At the r2SCAN meta-GGA level, osmium(VI) oxide (Fd-3m) shows a maximum atomic magnetic moment μ_max of 0.52 μ_B, a saturation magnetization of 0.00 T, an absolute DOS spin polarization at EF of 0.0 % and an energy of the lowest non-ferromagnetic order relative to the ferromagnetic state of -34 meV per magnetic atom. At the r2SCAN meta-GGA level, K2TcO3 (C2/m) shows a maximum atomic magnetic moment μ_max of 1.68 μ_B, a saturation magnetization of 0.00 T and an energy of the lowest non-ferromagnetic order relative to the ferromagnetic state of -122.4 meV per magnetic atom. According to r2SCAN meta-GGA, Co8N (P4/mmm) has a maximum atomic magnetic moment μ_max of 2.08 μ_B, a saturation magnetization of 1.74 T, an absolute DOS spin polarization at EF of 75 % and an energy of the lowest non-ferromagnetic order relative to the ferromagnetic state of 22.1 meV per magnetic atom. According to r2SCAN+U, FeF2 (Pbcn) has a maximum atomic magnetic moment μ_max of 3.47 μ_B, a saturation magnetization of 0.00 T and an energy of the lowest non-ferromagnetic order relative to the ferromagnetic state of -17 meV per magnetic atom. Measurements on FeF2 (P42/mnm) find an ordered moment of 4 μB (for Fe, 23 K). Measurements on FeF2 (amorphous) find a saturation moment per atom of 1.3 μB (film, approximate; saturated at high field, below 21 K, magnetization). According to r2SCAN+U, Cr2Fe4Pb2O11 (R3) has a maximum atomic magnetic moment μ_max of 3.70 μ_B, a saturation magnetization of 0.00 T and an energy of the lowest non-ferromagnetic order relative to the ferromagnetic state of -222 meV per magnetic atom. At the GGA-PBE level, Co3Fe4Ge (R-3m) shows a maximum atomic magnetic moment μ_max of 2.77 μ_B, a saturation magnetization of 1.82 T, an absolute DOS spin polarization at EF of 0.0 % and an energy of the lowest non-ferromagnetic order relative to the ferromagnetic state of 148 meV per magnetic atom. At the r2SCAN meta-GGA level, Pb6UY (P4/mmm) shows a maximum atomic magnetic moment μ_max of 2.80 μ_B, a saturation magnetization of 0.00 T, an absolute DOS spin polarization at EF of 0.0 % and an energy of the lowest non-ferromagnetic order relative to the ferromagnetic state of -28 meV per magnetic atom. According to r2SCAN meta-GGA, Cu2MnMgP2 (Pmn21) has a maximum atomic magnetic moment μ_max of 4.00 μ_B, a saturation magnetization of 0.00 T and an energy of the lowest non-ferromagnetic order relative to the ferromagnetic state of -132 meV per magnetic atom. According to r2SCAN meta-GGA, U2ReOs (Pmm2) (remark: the magnetic order is undecided) has a maximum atomic magnetic moment μ_max of 0.62 μ_B, a saturation magnetization of 0.17 T, an absolute DOS spin polarization at EF of 10 % and an energy of the lowest non-ferromagnetic order relative to the ferromagnetic state of 3.8 meV per magnetic atom. At the r2SCAN meta-GGA level, OsScMg2O6 (R3) shows a maximum atomic magnetic moment μ_max of 1.37 μ_B, a saturation magnetization of 0.00 T and an energy of the lowest non-ferromagnetic order relative to the ferromagnetic state of -14 meV per magnetic atom. At the r2SCAN+U level, MnFrF3 (R-3m) shows a maximum atomic magnetic moment μ_max of 4.25 μ_B, a saturation magnetization of 0.00 T and an energy of the lowest non-ferromagnetic order relative to the ferromagnetic state of -15 meV per magnetic atom. According to r2SCAN meta-GGA, Be2CoV (I4/mmm) has a maximum atomic magnetic moment μ_max of 1.07 μ_B, a saturation magnetization of 0.00 T, an absolute DOS spin polarization at EF of 0.0 % and an energy of the lowest non-ferromagnetic order relative to the ferromagnetic state of -34 meV per magnetic atom.